First-principles data

crystal & symmetry & case & functional & remark & electron affinity [eV] \\
\hline
trigonal Rb$_{2}$LiIrH$_{6}$ & #164 & (11$\bar{2}$0) facet, film thickness 8.9 Å & HSEsol+SOC & - & 1.8 \\
monoclinic Mn$_{2}$TiSe$_{4}$ & #8 & (010) facet, film thickness 7.0 Å & HISS & - & 4.3 \\
Hg2SiS4 & I-42m & (101) surface, 15.1 Å film & r2SCAN & - & 4.6 \\
rhombohedral AcGaF$_{6}$ & #166 & (11$\bar{2}$0) facet, film thickness 7.1 Å & r2SCAN+D4 & - & 2.4 \\
copper niobate & - & thin (100)-oriented layer, ≈11-Å-thick layer, indices in the ordered crystal's lattice basis & N12 & not the ground state & 5.7 \\
orthorhombic InGaS$_{2}$Se & #36 & two-dimensional (2D) nanosheet, 3-layer stack & SCAN+rVV10 & doubtful: the cell may not be fully relaxed & 4.6 \\
rhombohedral LiSnAs & #166 & (10$\bar{1}$1) facet, film thickness 10.8 Å & PBEsol & - & 3.3 \\
tetragonal Rb$_{2}$PdH$_{4}$ & #139 & (100) facet, film thickness 15.0 Å & HSE06 & - & 1.8 \\